First-principles data

## bare W(110) slab, tetrakis(dimethylamido)hafnium adsorbed on a full inhibitor layer of 1-hexyne (bound by BuCCH → C6H9* + ½ H2; 5.4 per nm²), surface cell area 1.48 nm²
r2SCAN+rVV10 results
closest Hf···H contact, Hf of the molecule to H of an inhibitor: 3.17 Å
vertical distance of the precursor's Hf above the undisturbed layer's highest heavy atom: 3.4 Å
net Bader charge of the adsorbed molecule: 0.02 e